DFT results

formula & space group & case & functional & formation energy [eV atom⁻¹] \\
\hline
Sr3Ni4As4 & Immm & - & r2SCAN+rVV10 & -0.80 \\
NbBr4Cl & P-1 & - & r2SCAN+rVV10 & -1.12 \\
Cl3I4Sb3Te & No. 156 & - & vdW-DF3-opt2 & -0.52 \\
CuHf2NaSe5 & No. 63 & - & r2SCAN & -1.34 \\
Ce2CuGe & No. 31 & - & r2SCAN & -0.53 \\
SiS & Cmc21 & - & r2SCAN+rVV10 & -0.49 \\
AlAs4In3 & No. 215 & - & r2SCAN+rVV10 & -0.41 \\
Ca26HgO27 & Fm-3m & - & r2SCAN0 & -3.10 \\
Ca2HNaO9Si3 & No. 2 & - & r2SCAN & -2.94 \\
Ba2CuRh & No. 194 & - & vdW-DF-cx & -0.17 \\
CuBi2As & P4/mmm & - & r2SCAN & 0.22 \\
As3Ga5Te3 & No. 8 & - & r2SCAN+rVV10 & -0.39 \\
Al8Te12S3 & C2/c & - & r2SCAN+rVV10 & -0.63 \\
NPd30Th8Zn2 & No. 123 & no spin & r2SCAN & -0.73 \\
LiAg7Hf4(PO4)8 & P1 & - & r2SCANh & -2.37 \\
CdIr2O6 & No. 162 & - & r2SCAN & -0.89 \\